First-principles data

tetragonal hafnium orthosilicate (HfSiO4) in I4_1/amd, F_O–P_Si complex, charge +1, spin 1/2, about Cs symmetry
functional: HSE06
remark: this charge is never the stable one
total spin-up minus spin-down population of the F atoms: 0.00 electrons
total spin-up minus spin-down population of the Hf atoms: 0.02 electrons
total spin-up minus spin-down population of the O atoms: 0.45 electrons
total spin-up minus spin-down population of the P atoms: 0.50 electrons
total spin-up minus spin-down population of the Si atoms: 0.02 electrons

monoclinic zirconium oxide, F_O–Mg_Zr complex, charge 0, spin 1/2, on the O site with 3 Zr at a mean 2.09 Å, about C1 symmetry
functional: DD-PBE0 on HSE06 geometries
remark: this charge is never the stable one
total spin-up minus spin-down population of the F atoms: 0.00 electrons
total spin-up minus spin-down population of the Mg atoms: 0.00 electrons
total spin-up minus spin-down population of the O atoms: 1.03 electrons
total spin-up minus spin-down population of the Zr atoms: -0.03 electrons